Simulation summary

| Crystal | Symmetry | System | Functional | Remark | Largest spin moment on one atom [μB] |
|---|---|---|---|---|---|
| KIrF6 | R-3m | (11-20) surface, 7.6 Å film | LDA | - | 1.151 |
| magnesium vanadium oxide MgV4O10 | No. 38 | - | HSE06 | - | 0.773 |
| ClNdTe | - | (001)-oriented film, ~8 Å thick, outermost Te replaced by S | PBEsol | - | 3.041 |
| vanadium gallium oxide VGaO3 | No. 194 | (10-10) surface plane, 8.2 Å thick film | r2SCAN | - | 1.685 |
| lithium uranium bromide Li2UBr6 | No. 12 | (1 1 0) surface plane, 11.3 Å thick film | PBEsol | - | 1.911 |
| thallium rhenium chloride Tl2ReCl6 | No. 225 | - | r2SCAN | not the ground state | 2.038 |
| intermetallic FeCoPd2 | No. 139 | (1 0 0) surface plane, 7.5 Å thick film | HSE06 | doubtful: the result may have an error that comes from the set-up or the analysis | 3.491 |
| TiTaVNbO8 | Pmm2 | - | HSE06 | - | 1.780 |
| uranium manganese oxide UMnO4 | No. 74 | - | AM05+U | - | 4.464 |
| GdCuOSe | P4/nmm | (100) surface, 7.8 Å film | TASK | - | 6.753 |
| corundum-type indium(III) sulfide | - | palladium-on-indium substitution, 6.25% Pd-doped | DD-RSH-CAM | doubtful: the k-mesh, or the interpolation on it, may be too coarse | 0.045 |
| KNiIrCl6 | P312 | neutral Cl interstitial, 27-atom cell | r2SCAN | - | 1.585 |
| manganese palladium nitride Mn7PdN2 | No. 123 | chlorine-on-nitrogen substitution, on 1 of 8 sublattice sites | HSE03 | - | 4.151 |
| niobium chromium telluride NbCrTe5 | No. 11 | (0 1 0) surface plane, 5.7 Å thick film | PBEsol | - | 3.349 |
| strontium titanium oxide Sr6TiO8 | No. 225 | potassium-on-strontium substitution, on 1 of 12 sublattice sites | vdW-DF-cx | - | 0.152 |
| IOPu | No. 129 | - | sX-LDA | - | 5.031 |
| Co3NiCu2 | P-6m2 | (11-20) surface, 3.7 Å film | HISS | doubtful: the run may have ended in a false, metastable or unconverged electronic or spin state | 2.387 |
| Gd3Cu3Sb4 | I-43d | - | PBEsol | - | 6.955 |
| cesium lithium iron sulfide CsLiFeS2 | No. 67 | - | r2SCAN | - | 3.399 |
| Cu2CoBr4 | I-42m | (101) surface, 9.9 Å film | r2SCAN | - | 2.474 |
| BaRuO3 (barium ruthenate) | No. 186 | iron-on-ruthenium substitution, 16.7% Fe-doped | HSE06 | doubtful: the run may have ended in a false, metastable or unconverged electronic or spin state | 1.887 |
| iron cobalt copper nitride Fe2CoCuN | No. 123 | - | HISS | - | 2.715 |
| calcium manganese chloride CaMnCl6 | - | isolated sheet | PBEsol | - | 2.780 |
| Bi12IS23 | No. 8 | - | r2SCAN+D3(BJ) | - | 0.509 |
| gadolinium neodymium oxide GdNdO2 | No. 166 | - | PBEsol | - | 6.747 |
| copper vanadium fluoride CuV2F12 | No. 2 | isolated sheet, 1 monolayer | LDA | - | 0.660 |
| cobalt hafnium fluoride CoHfF6 | No. 148 | - | r2SCAN | - | 2.714 |
| intermetallic Fe5CoNi4 | - | (110)-oriented film, approximately 8 Å in thickness, {310}-oriented with respect to the parent tetragonal axes | HSE06 | - | 3.360 |
| Ba2V3O9 | P21 | - | r2SCAN | - | 0.769 |
| Cl4ORe | No. 79 | - | rVV10 | - | 0.376 |
| barium uranium manganese oxide Ba2UMnO6 | No. 225 | - | PBEsol | - | 3.731 |
| wolframite-type nickel molybdate | - | rhenium-on-nickel substitution, on 1 of 4 sublattice sites | r2SCAN | not the ground state; doubtful: the result may have an error that comes from the set-up or the analysis | 1.588 |